r2SCAN predicts that the (100) surface of Nb3Ru4Cu (space group I4/mmm) (6.6 Å film) has a vacuum work function of 4.66 eV.
r2SCAN+rVV10 predicts that the neutral Ni vacancy (V_Ni) in LaNi2ScSn2 (space group No. 12) (24-atom supercell, referenced to the pure elements) has a defect formation enthalpy ΔHf of 1.06 eV.
r2SCAN+rVV10 predicts that the neutral Sc vacancy (V_Sc) (site 1 of 2) in In3N7Sc4 (space group No. 71) (28-atom supercell, referenced to the pure elements) has a defect formation enthalpy ΔHf of 10.21 eV.
vdW-DF-cx gives La2Mo2C3 (space group C2/m) a DOS near EF (about ±0.2 eV) of 0.417 states/eV per atom.